Calculated properties

hexagonal Sr₃Pt₂Sn₃ in P6̄2m, no. 189 by DFT (r2SCAN) => ρ 7.00 g/cm3, cohesion energy 4.07 eV atom⁻¹, total density of states (TDOS) at EF 0.596 per eV per atom
rhombohedral Li₇O₂N in R3m, no. 160 by hybrid DFT (HSE06) => calculated energy gap 3.27 eV
MgMnTe2 in Pna21 by r2SCAN+rVV10 => ρ 4.31 g/cm3, E_hull (compound itself excluded from the hull) 14 meV per atom, cohesion energy 3.35 eV atom⁻¹
KHoO2 in R-3m by DFT (r2SCAN) (remark: 4f moments left out) => net spin moment 0.00 μB/atom